Within HSE06 on r²SCAN geometries, an In atom (bonded to 6 O; 3.64 Å from the defect) (the lower in coupling of 2 such) at an O vacancy (charge 0; the missing O was bonded to 3 In; nearest metals In at 1.6 Å, In at 1.9 Å, In at 2.1 Å, In at 3.6 Å and In at 3.6 Å) in amorphous In-Zn-O with In:Zn = 5:1 (remark: such values missed their lab check, which had only other elements; a learned potential made the glass) is found to have a C_Q(¹¹⁵In) of 134 MHz.